formula  symmetry  case  method  effective mass of electrons [m₀]
SnGe₂O₆  C2  +2% (010) biaxial strain, out-of-plane dimension fixed  DFT (PBEsol)  0.40
KRbH₄N₂  Pm  -  AM05  0.41